[r²SCAN] MoIn₂S₂ in P6₃/mmc: spin polarization of the current (negative for minority spin) = 0.00 %, min. plasma freq. over all directions = 2.75 eV, plasma frequency maximized over polarization directions = 7.55 eV, electron mean free path–resistivity product λρ_0 = 14.6 10⁻¹⁶ Ω m², product of bulk resistivity and mean free path along the most favourable axis = 10.9 10⁻¹⁶ Ω m², highest ρλ among the transport axes = 45.8 10⁻¹⁶ Ω m²